First-principles data

r2SCAN+rVV10 predicts that Pu2LiBr6 in P-31m has a free-carrier plasma frequency of 0.33 eV, a vF,rms of 0.42 ×10⁵ m/s, a ρλ of 197 ×10⁻¹⁶ Ω m², a lowest plasma frequency ωp of 0.10 eV, an ωp,max of 0.40 eV and an electrical resistivity times electron mean free path (ρ·λ) for transport along the best axis of 137 ×10⁻¹⁶ Ω m². r²SCAN predicts that Mg5La3 in Cmmm has a compression modulus of 34 GPa.